## clean monoclinic HfO<sub>2</sub>(-111) surface, Cl atom (bonded to 2 Hf of the surface) of reacted PCl3 (split into Cl2P (on Hf and O) and Cl (on Hf)), coverage 0.76 per nm²
r2SCAN ΔSCF on r2SCAN+rVV10 geometries results
remark: its lab check passed, but had no case like this; other products may be lower
Cl 2p3/2 binding energy (referenced to the vacuum level of the adsorbate-free surface, calibrated to one measured line): 203.50 eV

## hydroxylated wurtzite ZnO(0001) (5.6 bridging OH/nm²), Cl atom (bonded to Zn of the surface) of the adsorbed product of the step O-SnCl3* + H2O → O-SnCl2(OH)* + HCl (earlier: SnCl4 binds at O-H and loses Cl as HCl), coverage 0.92 per nm²
HSE06 ΔSCF on r2SCAN+rVV10 geometries results
remark: its lab check passed, but had no case like this; the slab has an unscreened polarization field; the slab's own field lowers the top's lines by roughly 0.2 eV against the substrate's; the product may have lower forms
Cl 2p3/2 binding energy (referenced to the vacuum level of the adsorbate-free surface, calibrated to one measured line): 201.42 eV

## clean monoclinic ZrO<sub>2</sub>(-111) surface, Cl atom (bonded to 2 Zr of the surface) of reacted WCl6 (split into Cl5W (on O and Zr) and Cl (on Zr)), coverage 0.75 per nm²
HSE06 ΔSCF on r2SCAN+rVV10 geometries results
remark: its lab check passed, but had no case like this; other products may be lower
Cl 2p3/2 binding energy (referenced to the vacuum level of the adsorbate-free surface, calibrated to one measured line): 203.08 eV

## adsorbate-free cubic-phase TaN(100) with structural distortion, Cl atom (in Cl4MoO; bonded to Mo) of reacted MoOCl4 (split into Cl4Mo (on N and Ta) and O (on Ta)), coverage 0.65 per nm²
PBEsol ΔSCF on r2SCAN+rVV10 geometries results
remark: its lab check passed, but had no case like this; the thin slab distorts; the surface is metastable, as it has a lower form; the slab is probably too thin, so it may be 0.4 eV off; other products may be lower
Cl 2p3/2 core-level binding energy (CLBE, Fermi-level reference, aligned to one measured peak): 197.40 eV

## (0001)-oriented α-Al<sub>2</sub>O<sub>3</sub> with its surface hydroxylated to 15.3 bridging OH per nm², Cl atom (bonded to Nb; accepting an H bond from O; one of 5 alike) of intact adsorbed NbCl5, coverage 0.73 per nm²
r2SCAN ΔSCF on r2SCAN+rVV10 geometries results
remark: its lab check passed, but had no case like this; a bond of the surface opens
Cl 2p3/2 binding energy (referenced to the vacuum level of the adsorbate-free surface, calibrated to one measured line): 203.10 eV

## clean (010) surface of β-Ga<sub>2</sub>O<sub>3</sub>, Cl atom (bonded to 2 Ga of the surface) of reacted Cl2 (split into Cl (on O) and Cl (on Ga)), coverage 0.73 per nm²
PBEsol ΔSCF on r2SCAN+rVV10 geometries results
remark: its lab check passed, but had no case like this; the surface is metastable, as it has a lower form; other products may be lower
Cl 2p3/2 binding energy (referenced to the vacuum level of the adsorbate-free surface, calibrated to one measured line): 205.49 eV

## clean Ge(100)-p(2×2) surface with asymmetric dimers, Cl atom (bonded to Ge of the surface) of reacted Si2Cl6 (split into Cl5Si2 (on Ge) and Cl (on Ge)), coverage 0.78 per nm²
r2SCAN ΔSCF on r2SCAN+rVV10 geometries results
remark: its lab check passed, but had no case like this; other products may be lower
Cl 2p3/2 binding energy (referenced to the vacuum level of the adsorbate-free surface, calibrated to one measured line): 203.11 eV

## Si(100)-2×1 surface saturated with H–Si–Si–OH dimers, all oriented the same way within a row, Cl atom (in Cl2Si; bonded to Si; one of 2 alike) of reacted SiCl2 (turned into Cl2HOSi (with OH from the slab, on Si)), coverage 0.85 per nm²
PBEsol ΔSCF on r2SCAN+rVV10 geometries results
remark: its lab check passed, but had no case like this; the surface is metastable, as it has a lower form; other products may be lower
Cl 2p3/2 binding energy (referenced to the vacuum level of the adsorbate-free surface, calibrated to one measured line): 204.10 eV

## pristine Rh(111), Cl atom (in Cl2Si; bonded to Si, and to Rh of the surface) of reacted SiHCl3 (split into Cl2Si (on Rh), H (on Rh) and Cl (on Rh)), coverage 1.01 per nm²
RPBE ΔSCF on r2SCAN+rVV10 geometries results
remark: its lab check passed, but had no case like this; other products may be lower
Cl 2p3/2 core-level binding energy (CLBE, Fermi-level reference, aligned to one measured peak): 198.81 eV

## clean (0001) surface of β-Si<sub>3</sub>N<sub>4</sub>, Cl atom (bonded to Si, and to Si of the surface; Cl-Si 2.34 Å, Cl-surface Si 2.24 Å) of intact adsorbed SiHCl3, coverage 0.67 per nm²
r2SCAN ΔSCF on r2SCAN+rVV10 geometries results
remark: its lab check passed, but had no case like this; the surface is metastable, as it has a lower form; at best metastable, as a reacted form is lower
Cl 2p3/2 binding energy (referenced to the vacuum level of the adsorbate-free surface, calibrated to one measured line): 206.00 eV

## pristine Ta(110), Cl atom (bonded to 4 Ta of the surface; one of 2 alike) of the adsorbed product of the step TiCl3* → TiCl2* + Cl* (earlier: TiCl4 dissociates at its bond to Cl), coverage 0.81 per nm²
r2SCAN ΔSCF on r2SCAN+rVV10 geometries results
remark: its lab check passed, but had no case like this; may be in another magnetic state; the product may have lower forms
Cl 2p3/2 core-level binding energy (CLBE, Fermi-level reference, aligned to one measured peak): 199.90 eV

## α-quartz SiO<sub>2</sub>(10-10) surface with vicinal silanols at 7.6 per square nanometre, Cl atom (bonded to Hf; 2.3 Å above the adsorbate-free surface's top heavy atom; one of 3 alike) of intact adsorbed HfCl4, coverage 0.76 per nm²
HSE06 ΔSCF on r2SCAN+rVV10 geometries results
remark: its lab check passed, but had no case like this
Cl 2p3/2 binding energy (referenced to the vacuum level of the adsorbate-free surface, calibrated to one measured line): 204.97 eV

## pristine W(110), Cl atom (bonded to 3 W of the surface; one of 3 alike) of reacted InCl3 (split into In (on W) and 3 × Cl (on W)), coverage 0.88 per nm²
RPBE ΔSCF on r2SCAN+rVV10 geometries results
remark: its lab check passed, but had no case like this; other products may be lower
Cl 2p3/2 core-level binding energy (CLBE, Fermi-level reference, aligned to one measured peak): 199.63 eV